Calculated properties

Ru(CH$_{3}$)F$_{4}$/RuAl(100) (Al-terminated) / r²SCAN+rVV10//rev-vdW-DF2 (remark: the same calculation in rev-vdW-DF2 missed its lab check) / formation energy relative to Ru(s), CH$_{4}$(g), HF(g) and H$_{2}$(g) -4.47 eV
single N-for-O substitution in an amorphous oxide with cation composition In:Ga:Zn = 2:2:1, at an O site originally bonded to In at 2.12 Å, Zn at 2.13 Å, In at 2.19 Å, In at 2.25 Å, Fermi level at the conduction band minimum, against ½N2 and ½O2 / r2SCAN meta-GGA (remark: a learned potential made the glass; not checked against measurements, and a related check on crystals missed; one site in one model) / E$_{form}$, charge state +1 5.08 eV / E$_{form}$, charge state -1 3.76 eV
interstitial O in amorphous In-Ga-Zn oxide (In:Ga:Zn = 2:1:2), at a site where it rests at charge 0 as a peroxide ion, with O bonded to Ga at 1.98 Å, In at 2.24 Å, and O bonded to Zn at 1.95 Å, Zn at 1.99 Å, Fermi level at the conduction band minimum, against ½O2 / HSE06 (relaxed in HSE06) (remark: a learned potential made the glass; not checked against measurements, and a related check on crystals missed; one site in one model; a lower form of another sort isn't counted) / E$_{form}$, charge state -1 0.61 eV
Ni(tmeda)(C2H4)Cl adsorbed on Al/Ni-terminated NiAl(110), tmeda: tetramethylethylenediamine / RPBE//rev-vdW-DF2 (remark: the same calculation in rev-vdW-DF2 missed its lab check; a bond is so stretched that an adsorbate may be little more than its pieces; some starts fell apart, so it may be short-lived) / formation energy E$_{f}$ with respect to solid nickel and gaseous CH$_{4}$, NH$_{3}$, HCl and H$_{2}$ 9.73 eV